Simulation summary

vdW-DF2 run on La4ZrTi3Si4 (space group I-42m) (remark: doubtful: it includes the strain energy of another functional's geometry) finished: energy of mixing from LaZrSi and LaTiSi in the P4/nmm structure = 7.859 meV/atom
vdW-DF2 run on tetragonal La2ZrTiSi2 (space group #115) (remark: doubtful: it includes the strain energy of another functional's geometry) finished: energy of mixing from LaZrSi and LaTiSi in the P4/nmm structure = 5.548 meV/atom
vdW-DF2 run on tetragonal La4Zr3TiSi4 (space group #121) (remark: doubtful: it includes the strain energy of another functional's geometry) finished: energy of mixing from LaZrSi and LaTiSi in the P4/nmm structure = 7.086 meV/atom